Simulation summary

tetragonal RhPtAl2 in P4/mmm
functional: LDA
remark: doubtful: the cell and its end members may not have kept one structure
energy of mixing from RhAl and PtAl in the Pm-3m structure: -5.894 meV/atom